First-principles data

| crystal | symmetry | functional | shear modulus [GPa] | Young's modulus [GPa] | Poisson ratio | density [g/cm³] | hydrostatic bulk modulus [GPa] | universal anisotropy index |
|---|---|---|---|---|---|---|---|---|
| tetragonal Ni5Zn2Si | I4/mmm | r²SCAN | 74.9 | 199 | 0.33 | 8.52 | 195 | 2.0 |
| monoclinic Y3CoPd | P2_1/m | r²SCAN | 19.6 | 52.9 | 0.35 | 5.96 | 54.6 | 1.3 |
| monoclinic Ba3SnP3 | P2_1/c | r²SCAN+rVV10 | 22.7 | 57.8 | 0.27 | 4.70 | 41.4 | 0.24 |
| cubic CuZnCr4Se8 | F-43m | r²SCAN | 29.1 | 77.7 | 0.34 | 5.62 | 78.7 | 0.02 |